{"formula": "tetragonal intermetallic Mn3Zn", "sg": "P4/mmm", "xc": "DFT-r2SCAN", "ρλ product along the least favorable axis [×10⁻¹⁶ Ω m²]": 14.3, "current spin polarization [%]": 18}
{"formula": "tetragonal barium iridium phosphide (BaIr2P2)", "sg": "I4/mmm", "xc": "DFT-r2SCAN", "ρλ product along the least favorable axis [×10⁻¹⁶ Ω m²]": 16.6}
{"formula": "monoclinic potassium scandium molybdenum oxide (K3Sc3MoO8)", "sg": "C2/m", "xc": "DFT-HSE06", "calculated band-gap energy [eV]": 1.78}
{"formula": "tetragonal EuYb2SbBr3", "sg": "P4/mmm", "xc": "r2SCAN+rVV10", "average Bader volume of Eu [Å^3]": 20.8, "average Bader volume of Yb [Å^3]": 18.4, "average Bader volume of Sb [Å^3]": 45.9, "average Bader volume of Br [Å^3]": 39.7}
{"formula": "orthorhombic intermetallic LaZnAl", "sg": "Ima2", "xc": "DFT-r2SCAN", "reflectance dip wavelength [nm]": 630, "R at the reflectance dip [%]": 57}
{"formula": "monoclinic C4H3N3O4", "sg": "P2_1/c", "xc": "r2SCAN+rVV10", "energy above the convex hull [meV/atom]": 334, "E_coh [eV per atom]": 4.97, "D_calc [g/cm³]": 1.93}
{"formula": "orthorhombic lithium americium oxide (LiAmO2)", "sg": "Pnma", "xc": "DFT-r2SCAN", "Am 6d contribution to N(EF) in states per eV per Am atom": 0.031, "Am 5f contribution to N(EF) in states per eV per Am atom": 0.90, "O 2p contribution to N(EF) in states per eV per O atom": 0.063}
{"formula": "rhombohedral cesium calcium nickel fluoride (Cs4CaNi3F12)", "sg": "R-3m", "xc": "r2SCAN+U", "rigidity modulus [GPa]": 25.5, "Young's modulus [GPa]": 65.8, "ν": 0.29, "D_calc [g/cm³]": 4.82, "modulus of hydrostatic compression [GPa]": 51.6, "universal anisotropy index A^U": 0.05}
{"formula": "orthorhombic intermetallic Hf3Mn2Ga6", "sg": "Pmmn", "xc": "DFT-r2SCAN", "Hf 5d orbital occupancy per atom": 3.2, "hafnium 5d band centre (filled states only, Fermi level at zero) [eV]": -2.39, "Mn 3d orbital occupancy per atom": 5.7, "manganese 3d band centre (filled states only, Fermi level at zero) [eV]": -2.69, "Ga 4s orbital occupancy per atom": 1.1, "gallium 4s band centre (filled states only, Fermi level at zero) [eV]": -6.91}
{"formula": "orthorhombic intermetallic Ag5AuIn2", "sg": "Pbam", "xc": "DFT-r2SCAN", "In 5p orbital occupancy per atom": 2.5, "indium 5p band centre (filled states only, Fermi level at zero) [eV]": -3.55}
{"formula": "Ag9In2Ga", "sg": "P4/mmm", "xc": "DFT-r2SCAN", "bare intraband plasma frequency ħω_p [eV]": 8.05, "lowest unscreened intraband plasma energy over electric-field directions [eV]": 7.83, "plasmonic quality factor −ε1/ε2 at 633 nm": 3.0, "αs (opaque sample) [%]": 15, "visible light transmittance of a 10 nm film [%]": 40, "energy width ΔE of the hyperbolic window [eV]": 0.00}
{"formula": "NbRh2Ir", "sg": "P4/mmm", "xc": "DFT-r2SCAN", "CIELAB lightness L*": 84, "a* value": 1, "b*": -3, "C* value in CIELAB color space": 3}